Formula  Space group  Method  Remark  Static relative permittivity (at 0 K)
Ruddlesden–Popper Sr3Sn2O7  #36  DFT-PBEsol  not checked against measurements  16
orthorhombic perovskite SmScO3  -  DFT (LDA)  -  24
rhombohedral BiAlO3  R3c  DFT-PBEsol  not checked against measurements; the cell is polar, so this may be a frozen ferroelectric's response  54
BiScO3  #161  DFT (LDA)  not checked against measurements; the cell is polar, so this may be a frozen ferroelectric's response  40